DFT results

| formula | system | method | remark | result |
|---|---|---|---|---|
| HBr adsorbed on Si(100)-(2×1), with one F on each dimer atom | coverage 0.85 per nm², intact | r²SCAN+rVV10 | - | closest nonbonded contact between adsorbate Br and surface F 3.19 Å; maximum change in Br–H bond length upon adsorption 0.002 Å |
| a-InGaZnO4 at a low density of 4.75 g/cm³ | O atom (bonded to 2 Ga and 1 Zn at 1.84 to 2.00 Å), defect-free, melt-quenched sample 1 | HSE06 on r²SCAN geometries | such values missed their lab check; a learned potential made the glass | nuclear quadrupole coupling constant C_Q of ¹⁷O -4.60 MHz |